First-principles data

Ga$_3$Cu$_2$La (space group #191) by DFT-r2SCAN -> calculated band gap E$_g$ 0.00 eV
KTlS (space group P21/m), (10-1) surface by r2SCAN+rVV10 -> surface energy γ 0.24 J m-2
Sn$_2$Ag$_3$Ge$_3$P$_6$ (space group #217), interstitial hydrogen by the study of a defect (r2SCAN, against HSE06's band edges) -> E$_{form}$ (mid-gap Fermi level, growth conditions favoring the defect) 1.64 eV
Ta$_2$InSe$_2$S$_2$ (space group #44) by DFT-r2SCAN -> heat of formation -0.98 eV atom⁻¹
In$_4$Sc$_2$O$_9$ (space group #165) by a fit to the RPA's screening (on r2SCAN's bands) -> inverse screening length 1.42 Å⁻¹
Mg$_2$BaO$_3$ (space group #71) by DFT-r2SCAN -> mass density 4.90 g/cm^3, decomposition energy ΔE$_d$ (compound minus competing phases) 46 meV per atom, E$_{coh}$ 5.19 eV atom⁻¹
YTl$_3$S$_3$ (space group #11) by r2SCAN+rVV10 -> mass density 6.67 g/cm^3, decomposition energy ΔE$_d$ (compound minus competing phases) -6 meV per atom, E$_{coh}$ 4.13 eV atom⁻¹
Ni$_6$Sc$_{12}$Te (space group #204) by r2SCAN+rVV10 -> total magnetic moment per atom 0.00 μ_B/atom